SiH3N(CH3)2* → N(CH3)2* + SiH3* on Si-terminated tetragonal MoSi2(112) by r2SCAN+rVV10//rev-vdW-DF2 (remark: the same calculation in rev-vdW-DF2 missed its lab check) => activation energy (Ea) relative to the adsorbed reactant state 0.50 eV, ETS relative to the gas-phase reactant -0.88 eV
reaction cyclo[C(CH2CH3)CHCH(O)CHCHCH]* → PhEt* + O* on Mo(111), PhEt: ethylbenzene by optB88-vdW//rev-vdW-DF2 (remark: the same calculation in rev-vdW-DF2 missed its lab check) => activation energy (Ea) relative to the adsorbed reactant state 0.20 eV
the reaction SiH2N(CH3)2* → SiHN(CH3)2* + H* on W(110) by optB88-vdW//rev-vdW-DF2 (remark: the same calculation in rev-vdW-DF2 missed its lab check) => activation energy (Ea) relative to the adsorbed reactant state 0.19 eV
the reaction Ni(CH2CHCH2)(Cp)* → Ni(cyclo[CCHCHCHCH])(CH2CHCH2)* + H* on Si-terminated NiSi2(111) precovered with 5.2 I per nm², 1.15 nm² cell by optB88-vdW//rev-vdW-DF2 (remark: the same calculation in rev-vdW-DF2 missed its lab check on clean surfaces' barriers; the surface itself rearranges; DFT didn't follow the whole path) => activation energy (Ea) relative to the adsorbed reactant state 2.25 eV, ETS relative to the gas-phase reactant 1.06 eV
H transfer from adsorbed Hacac to the Ir(111) surface to form adsorbed acetylacetonate, Hacac: acetylacetone (enol), acac: acetylacetonate by optB88-vdW//rev-vdW-DF2 (remark: the same calculation in rev-vdW-DF2 missed its lab check) => activation energy (Ea) relative to the adsorbed reactant state 0.54 eV, ETS relative to the gas-phase reactant -0.94 eV
surface dissociation step C2H4* + * → CH2CH* + H* on Co/Si-terminated CoSi(100) by RPBE//rev-vdW-DF2 => activation energy (Ea) relative to the adsorbed reactant state 1.17 eV, ETS relative to the gas-phase reactant 0.48 eV
elementary step SiHCH2CHCH2* → CH2CHCH2* + SiH* on Ni-terminated δ-phase Ni2Si(100) (b < a < c setting) by r2SCAN+rVV10//rev-vdW-DF2 (remark: the same calculation in rev-vdW-DF2 missed its lab check) => activation energy (Ea) relative to the adsorbed reactant state 0.63 eV
H-transfer step from adsorbed CHCH2OH to the Ru(0001) surface, CHCH2OH* → CCH2OH* + H* by optB88-vdW//rev-vdW-DF2 (remark: the same calculation in rev-vdW-DF2 missed its lab check) => activation energy (Ea) relative to the adsorbed reactant state 0.21 eV
elementary step cyclo[C(CHCH2)CHCHCHCH]* → cyclo[C(CHCH)CHCHCHCH]* + H* on the Rh(111) surface by optB88-vdW//rev-vdW-DF2 (remark: the same calculation in rev-vdW-DF2 missed its lab check) => activation energy (Ea) relative to the adsorbed reactant state 0.64 eV
H atom transfer from adsorbed CH3 to the Si-terminated C54-TiSi2(111) surface, leaving CH2* by RPBE//rev-vdW-DF2 => activation energy (Ea) relative to the adsorbed reactant state 0.96 eV
Al(N(CH3)2)Cl* → AlCl* + N(CH3)2* on the Al/Co-terminated CoAl(110) surface by rev-vdW-DF2 (remark: this method missed its lab check) => activation energy (Ea) relative to the adsorbed reactant state 0.56 eV
HCl* dissociation to Cl* and H* on the Al-terminated Al3Ti(110) surface by rev-vdW-DF2 (remark: this method missed its lab check) => activation energy (Ea) relative to the adsorbed reactant state 0.16 eV, ETS relative to the gas-phase reactant -0.09 eV
the reaction Al(Cp)* → Al* + (Cp)* on Al/Sc-terminated Al3Sc(111) by RPBE//rev-vdW-DF2 => activation energy (Ea) relative to the adsorbed reactant state 0.74 eV, ETS relative to the gas-phase reactant -0.50 eV
reaction TaH3(Cp)* → TaH3* + (Cp)* on Si-terminated TaSi2(10-12) by optB88-vdW//rev-vdW-DF2 (remark: the same calculation in rev-vdW-DF2 missed its lab check; the surface itself rearranges; a much lower path may exist; DFT didn't follow the whole path) => activation energy (Ea) relative to the adsorbed reactant state 2.42 eV
the reaction SiFCH3* → CH3* + SiF* on Ni/Si-terminated NiSi(111) by rev-vdW-DF2 (remark: this method missed its lab check) => activation energy (Ea) relative to the adsorbed reactant state 0.94 eV
BH2OC(CH3)(CHC(CH3)(O))* → BHOC(CH3)(CHC(CH3)(O))* + H* on Cu(111) by RPBE//rev-vdW-DF2 (remark: the reactant is unbound in this method, so this means little) => activation energy (Ea) relative to the adsorbed reactant state 0.59 eV